At the r2SCAN+rVV10 level, the band of the bend of OH bonded to Si (mixed with the bend of OH bonded to Ga; the lower in wavenumber of 2 such; 2 modes per cell) at the reacting site before the step Ga-O-H* + HfCl4 → Ga-O-HfCl3* + HCl (earlier: GaMe3 binds at O-H and loses Me as CH4, then H2O replaces the grafted group's Me with OH, releasing CH4 (twice)) on Q³ α-cristobalite SiO2(101) surface (4.9 SiOH nm⁻²) (1.6 nm² cell) (remark: not checked against measurements) shows an out-of-plane IR intensity per cell of 55 km/mol.